First-principles data

rev-vdW-DF2 predicts that the band of the symmetric Ge-Si stretch of SiH2 bonded to two Ge (one mode per cell) at the reacting site before the step SiH2* → SiH* + H* (bridging neighbouring atoms of two dimers in one row (Ge and Ge)) on otherwise unpassivated Si(001)-2×1 with one Ge surface layer (in-plane cell area of 2.4 nm²) (remark: less sure, as it couples to atoms that were held) has a ν̃_harm of 298 cm^-1.
LAK on r2SCAN geometries gives 3C-SiC (space group F-43m) doped with 1.5×10²¹ cm⁻³ Be occupying 3.12% of the Si sites (periodically repeated neutral impurity with 3m point symmetry, at the pure host's r2SCAN lattice constants, SOC not included) (remark: the same calculation in HSE06 missed its lab check; another form is close in energy, and other methods may prefer it) a calculated dopant-induced band-gap change ΔE$_g$ between host-derived band edges of 0.033 eV.
harmonic transition-state theory on rev-vdW-DF2 predicts that the reaction Ru(EtCp)2* + H* → Ru(EtCp)* + EtCpH* on Ru(10-15) precovered with 11.8 H per nm² (1.69 nm² cell, EtCpH: 1-ethylcyclopentadiene) (remark: this method missed its lab check on clean surfaces' barriers; an adsorbate's ring lies on the surface, and has nearly left its metal; an adsorbed state may be short-lived; the barrier may be too low, as DFT didn't follow the whole path; DFT didn't follow the whole path; may be too fast, as any rise to the separated fragments isn't counted) has a log10(k$_f$/s⁻¹) at 200 °C, per site at unit coverages of 2.1, a log10(k$_f$/s⁻¹) at 300 °C, per site at unit coverages of 4.1 and a log10(k$_f$/s⁻¹) at 400 °C, per site at unit coverages of 5.5.
G0W0@ωB97X-D3(BJ)//ωB97X-D3(BJ) predicts that gaseous CH2CHO (name: vinoxy radical) (remark: not checked against measurements) has an ionisation energy of occupied level 7, counted from the highest, degenerate levels grouped of 15.9 eV, an ionisation energy of occupied level 8, counted from the highest, degenerate levels grouped of 17.2 eV, an ionisation energy of occupied level 9, counted from the highest, degenerate levels grouped of 19.8 eV, an ionisation energy of occupied level 10, counted from the highest, degenerate levels grouped of 24.0 eV, an ionisation energy of occupied level 11, counted from the highest, degenerate levels grouped of 24.8 eV and an ionisation energy of occupied level 12, counted from the highest, degenerate levels grouped of 32.3 eV.
harmonic transition-state theory on optB88-vdW//rev-vdW-DF2 gives the reaction SiHI$_3$* → SiHI$_2$* + I* on Ni-terminated δ-Ni$_2$Si(100) (axes b < a < c) precovered with 2.9 PF$_3$ per nm² (in-plane cell area 1.05 nm²) (remark: the same calculation in rev-vdW-DF2 missed its lab check on clean surfaces' barriers; the layer rearranges into a higher form than its reference, and a lower one may exist) a lg(k$_{rev}$/s⁻¹) at 300 °C, site-normalised, unit coverages of 1.9 and a base-10 logarithm of the reaction probability per incident gas molecule at 300 °C, if not blocked by the layer of 0.0.
r2SCAN meta-GGA gives interstitial Cu at the Se core of the 30° Shockley partial in ZnSe in F-43m (Burgers vector 1/6⟨112⟩, line along ⟨110⟩, glide plane (111), lowest core structure found, one defect per 16.0 Å of line) a nearest-neighbour distance of Cu in the bulk, charge state +1 of 2.49 Å and a Löwdin partial charge of Cu in the bulk for the +1 charge state of 0.60 e.
r2SCAN on HSE06 geometries gives a pair made of a substitutional Y impurity at the Al site and a substitutional Be impurity at the Al site in AlN (charge 0, spin 1/2, about C1 symmetry, nucleus: Y with 5 N at 2.13 to 2.87 Å, part of the defect, 2.19 Å from the atom with the most spin) (remark: the isotropic part lacks core polarization) a ⁸⁹Y isotropic hyperfine coupling constant of -33.5 MHz and a ⁸⁹Y dipolar hyperfine coupling constant T (A∥ = A$_{iso}$ + 2T) of -12.2 MHz.
r2SCAN+rVV10 gives the polar Pca2₁ phase of ZrO$_2$ with 9.38 cat.% La and 9.38 cat.% V (fully relaxed Zr$_{26}$La$_3$V$_3$O$_{64}$ supercell, one special quasi-random structure) (remark: not checked against measurements; the polar phase is strongly distorted; uncertain, as one strain is very soft) a Hill bulk modulus, B$_H$ of 143 GPa and a shear modulus (Voigt–Reuss–Hill average) of 62 GPa.